Calculated properties

- unimolecular decomposition SF₃Br⁻ → F + SF₂Br⁻ in vacuum: ωB97M-V//ωB97X-D3(BJ) (remark: not checked against measurements) dissociation energy at 0 K 2.62 eV
- gas-phase reaction CrO₂Br₂⁻ → CrO₂Br + Br⁻: ωB97M-V//ωB97X-D3(BJ) (remark: not checked against measurements; unsure, as CCSD(T) disagrees; the double hybrid and the other functionals disagree) dissociation energy at 0 K 3.10 eV
- the gas-phase dissociation PH(OMe)⁻ → P(OMe) + H⁻: ωB97M-V//ωB97X-D3(BJ) (remark: not checked against measurements) dissociation energy at 0 K 3.23 eV
- gas-phase dissociation GeMeCl2⁻ → GeMeCl + Cl⁻: ωB97M-V//ωB97X-D3(BJ) (remark: not checked against measurements) dissociation energy at 0 K 1.90 eV
- gas-phase dissociation GeH2(OMe)⁻ → GeH(OMe)⁻ + H: ωB97M-V//ωB97X-D3(BJ) (remark: not checked against measurements) dissociation energy at 0 K 2.98 eV
- gas-phase dissociation Sn(OEt)⁺ → Sn + OEt⁺ (rearranged): ωB97M-V//ωB97X-D3(BJ) (remark: not checked against measurements; an atom's spin-orbit lowering may be too small) dissociation energy at 0 K 3.00 eV
- gas-phase dissociation InMe3(NHMe2)⁺ → InMe3 + HNMe2⁺: ωB97M-V//ωB97X-D3(BJ) (remark: not checked against measurements) dissociation energy at 0 K 1.59 eV
- F⁺ elimination from Si(CF₃)F₂⁺ in vacuum to yield Si(CF₃)F: ωB97M-V//ωB97X-D3(BJ) (remark: not checked against measurements) dissociation energy at 0 K 13.49 eV
- gas-phase dissociation SiH3(StBu)⁺ → SiH2(StBu) + H⁺: ωB97M-V//ωB97X-D3(BJ) (remark: not checked against measurements) dissociation energy at 0 K 8.63 eV
- the gas-phase dissociation Pd(hfac)⁺ → Pd⁺ + hfac, hfac: hexafluoroacetylacetonato: ωB97M-V//ωB97X-D3(BJ) (remark: not checked against measurements) dissociation energy at 0 K 2.17 eV
- the gas-phase dissociation GaMe2(NMe2)⁺ → GaMe(NMe2)⁺ + CH3: ωB97M-V//ωB97X-D3(BJ) (remark: not checked against measurements) dissociation energy at 0 K 1.96 eV
- gas-phase dissociation InMe2(OtBu)⁺ → InMe(OtBu) + CH3⁺: ωB97M-V//ωB97X-D3(BJ) (remark: not checked against measurements) dissociation energy at 0 K 4.36 eV
- O⁺ elimination from NiO(OH)⁺ in vacuum to yield Ni(OH): ωB97M-V//ωB97X-D3(BJ) (remark: not checked against measurements; a ground state's spin is unsure) dissociation energy at 0 K 6.82 eV
- gas-phase dissociation Ir(CO)(CNMe)⁺ → Ir(CO)⁺ + CNMe, CNMe: methyl isocyanide: ωB97M-V//ωB97X-D3(BJ) (remark: not checked against measurements; a ground state's spin is unsure; the ion may have a lower form) dissociation energy at 0 K 3.17 eV
- gas-phase dissociation Co(O2CH)⁺ → Co + O2CH⁺ (rearranged): ωB97M-V//ωB97X-D3(BJ) (remark: not checked against measurements) dissociation energy at 0 K 3.98 eV
- the gas-phase dissociation CuBr⁻ → Cu⁻ + Br: ωB97M-V//ωB97X-D3(BJ) (remark: not checked against measurements; includes a large, rough spin-orbit shift) dissociation energy at 0 K 3.48 eV
- dissociation of gaseous Al(NCO)₃⁻ into Al(NCO)₂ and NCO⁻: ωB97M-V//ωB97X-D3(BJ) (remark: not checked against measurements) dissociation energy at 0 K 3.22 eV
- gas-phase dissociation YMeCl2⁻ → YCl2 + CH3⁻: ωB97M-V//ωB97X-D3(BJ) (remark: not checked against measurements) dissociation energy at 0 K 4.05 eV
- the gas-phase dissociation SnS⁺ → Sn⁺ + S: ωB97M-V//ωB97X-D3(BJ) (remark: not checked against measurements) dissociation energy at 0 K 2.74 eV
- gas-phase reaction ZnHF⁻ → ZnF + H⁻: ωB97M-V//ωB97X-D3(BJ) (remark: not checked against measurements) dissociation energy at 0 K 2.76 eV
- gas-phase dissociation AlBr3(thf)⁺ → AlBr2(thf) + Br⁺, thf: tetrahydrofuran: ωB97M-V//ωB97X-D3(BJ) (remark: not checked against measurements) dissociation energy at 0 K 7.15 eV
- gas-phase reaction PdOCl⁻ → PdCl + O⁻: ωB97M-V//ωB97X-D3(BJ) (remark: not checked against measurements; unsure, as CCSD(T) disagrees) dissociation energy at 0 K 4.03 eV
- gas-phase dissociation CF3CHFCF3⁻ (much stretched) → CF3CHFCF2 + F⁻, parent molecule: 1,1,1,2,3,3,3-heptafluoropropane: ωB97M-V//ωB97X-D3(BJ) (remark: not checked against measurements) dissociation energy at 0 K 2.13 eV
- gas-phase dissociation SnCl2(OMe2)⁺ → SnCl2⁺ + Me2O: ωB97M-V//ωB97X-D3(BJ) (remark: not checked against measurements) dissociation energy at 0 K 1.97 eV
- gas-phase cleavage of the parent ion InH(NH₂)₂⁺ into the fragment ion In(NH₂)₂⁺ and atomic H: ωB97M-V//ωB97X-D3(BJ) (remark: not checked against measurements) dissociation energy at 0 K 1.28 eV
- gas-phase dissociation HfMeCl2⁺ → HfCl2⁺ + CH3: ωB97M-V//ωB97X-D3(BJ) (remark: not checked against measurements) dissociation energy at 0 K 3.44 eV
- gas-phase reaction ZrHF⁻ → ZrH + F⁻: ωB97M-V//ωB97X-D3(BJ) (remark: not checked against measurements; a ground state's spin is unsure) dissociation energy at 0 K 4.30 eV
- HfF₂(OH)₂⁻(g) → HfF₂(OH)⁻(g) + OH(g): ωB97M-V//ωB97X-D3(BJ) (remark: not checked against measurements; the ion is at best metastable; a dipole-bound anion wouldn't show in this basis) dissociation energy at 0 K 4.52 eV
- the gas-phase dissociation AlH(nPr)⁺ → Al(nPr)⁺ + H: ωB97M-V//ωB97X-D3(BJ) (remark: not checked against measurements) dissociation energy at 0 K 3.11 eV
- gas-phase reaction BFBr⁻ → BF + Br⁻: ωB97M-V//ωB97X-D3(BJ) (remark: not checked against measurements) dissociation energy at 0 K 0.42 eV
- the gas-phase dissociation AlCl3(NH3)⁺ → AlCl3 + NH3⁺: ωB97M-V//ωB97X-D3(BJ) (remark: not checked against measurements) dissociation energy at 0 K 1.39 eV
- Co(CO)₄ + SiH₃⁺ product channel in the gas-phase dissociation of Co(SiH₃)(CO)₄⁺: ωB97M-V//ωB97X-D3(BJ) (remark: not checked against measurements; the double hybrid and the other functionals disagree) dissociation energy at 0 K 2.66 eV